r²SCAN gives the (311) surface of Mg2CrO4 (space group Fd-3m) (remark: may be polar) a specific surface energy of 1.6 J m-2.
r²SCAN gives a (310)-oriented surface of AgGaS2 (silver gallium sulfide) (space group No. 10) (remark: perhaps lowered by a distortion) a specific surface energy of 0.2 J m-2.
r²SCAN predicts that the (0001) surface of Mg3Hf5B8 (space group P-6m2) has a specific surface energy of 0.8 J m-2.
r²SCAN gives a (105)-oriented surface of YFe2B2 (yttrium iron boride) (space group No. 139) a specific surface energy of 2.2 J m-2.
r²SCAN gives the (100) surface of Lu2MgSe4 (space group Fd-3m) a specific surface energy of 0.6 J m-2.
r²SCAN gives a (11-20)-oriented surface of Mg2Ti3O8 (magnesium titanium oxide) (space group No. 166) a specific surface energy of 1.0 J m-2.
r2SCAN+rVV10 predicts that a (010)-oriented surface of V2Cs2Te2S (space group No. 65) has a specific surface energy of 0.1 J m-2.
r²SCAN gives a (01-18)-oriented surface of Ti5Si2C3 (space group No. 166) a specific surface energy of 2.3 J m-2.
r²SCAN gives a (001)-oriented surface of MgMn2B4 (magnesium manganese boride) (space group No. 71) a specific surface energy of 2.7 J m-2.
r²SCAN predicts that the (311) surface of Ra2BaWO6 (space group Fm-3m) has a specific surface energy of 0.6 J m-2.
r2SCAN+rVV10 gives the (001) surface of Ba3Mn2As2Te2 (space group I4/mmm) (remark: may be polar) a specific surface energy of 1.5 J m-2.
r²SCAN predicts that a (10-10)-oriented surface of intermetallic CoIr (space group No. 187) has a specific surface energy of 2.4 J m-2.
r²SCAN predicts that the (221) surface of Ti2VAl (space group Cmcm) has a specific surface energy of 2.1 J m-2.
r²SCAN gives a (10-1)-oriented surface of NiTi6N7 (nickel titanium nitride) (space group No. 12) a specific surface energy of 1.6 J m-2.
GGA-PBEsol gives a (001)-oriented surface of intermetallic CrRu4Ga3 (space group No. 139) a specific surface energy of 2.5 J m-2.
GGA-PBEsol gives a (10-17)-oriented surface of intermetallic Hf2Ti5 (space group No. 166) a specific surface energy of 1.9 J m-2.
r²SCAN predicts that a (111)-oriented surface of Ca3LaCo4N4 (calcium lanthanum cobalt nitride) (space group No. 111) has a specific surface energy of 1.3 J m-2.
r²SCAN gives a (331)-oriented surface of Ba2NaBrO6 (space group No. 225) a specific surface energy of 0.8 J m-2.
r²SCAN predicts that a (130)-oriented surface of La2Co3NiB4 (lanthanum cobalt nickel boride) (space group No. 21) (non-spin-polarized) has a specific surface energy of 2.0 J m-2.
r²SCAN predicts that a (001)-oriented surface of Cr7MnSi16 (chromium manganese silicide) (space group No. 123) has a specific surface energy of 2.5 J m-2.
r²SCAN gives a (103)-oriented surface of intermetallic Nb2Mn (space group No. 139) (non-spin-polarized) a specific surface energy of 2.5 J m-2.
r²SCAN predicts that a (110)-oriented surface of Sc2TiN3 (scandium titanium nitride) (space group No. 139) has a specific surface energy of 1.3 J m-2.
r2SCAN+rVV10 predicts that a (213)-oriented surface of chalcopyrite SnZnAs2 has a specific surface energy of 0.9 J m-2.
r2SCAN+rVV10 gives the (010) surface of Sc3Co4Pd2In2Sn (space group Immm) a specific surface energy of 1.7 J m-2.
r²SCAN predicts that a (211)-oriented surface of Co5SiB2 (space group No. 140) has a specific surface energy of 2.5 J m-2.
r²SCAN predicts that a (101)-oriented surface of K2Ag4CdF16 (potassium silver cadmium fluoride) (space group No. 89) (remark: may be polar) has a specific surface energy of 0.4 J m-2.
r²SCAN gives the (110) surface of MnGe (space group P213) a specific surface energy of 0.9 J m-2.
r2SCAN+rVV10 predicts that a (001)-oriented surface of K5Ti6Te12 (potassium titanium telluride) (space group No. 12) has a specific surface energy of 0.3 J m-2.
r²SCAN gives a (201)-oriented surface of BiInO3 (bismuth indium oxide) (space group No. 62) (remark: may be polar) a specific surface energy of 0.9 J m-2.
r²SCAN gives a (001)-oriented surface of CdAg2SiSeS3 (space group No. 8) (remark: may be polar) a specific surface energy of 1.0 J m-2.
r²SCAN gives a (001)-oriented surface of Fe5BeB2 (iron beryllium boride) (space group No. 140) (alternative termination) a specific surface energy of 2.8 J m-2.
r²SCAN gives a (01-12)-oriented surface of Fe9Si (iron silicide) (space group No. 166) a specific surface energy of 2.5 J m-2.